Q: What does DFT-PBEsol give for ScBaB2O6 (space group R-3)?
A: The cell volume per atom is 12.9 Å^3/atom.

Task: estimate the HSE06+D3 result for ScAl3S4F4 (space group P3m1).
Answer: ρ 2.227 g cm⁻³, average distance from each atom to its closest neighbor 1.891 angstrom and length of lattice vector a 7.412 angstrom

Q: What does rev-vdW-DF2 give for As2S2Se (space group R-3m)?
A: The cell volume per atom is 21.3 Å^3/atom.

Task: estimate the DFT-PBEsol result for Mo6AlNb (space group P4/mmm).
Answer: cell volume per atom 15.5 Å^3/atom

Q: What does HSE06+D3(BJ) give for silver tricyanomethanide (space group Ima2)?
A: The theoretical E_gap is 4.68 eV.

Task: estimate the DFT-r2SCAN result for RhBiSe (space group P213).
Answer: theoretical direct band gap 0.803 eV

Task: estimate the DFT-r2SCAN result for HfSeI2 (space group R3m) (remark: doubtful).
Answer: m_e* 2.01 m₀

Q: What does DFT-PBEsol give for Nb2TiSi2 (space group P4/mbm)?
A: The N(E) within ~0.2 eV of E_F is 0.285 states/eV per atom.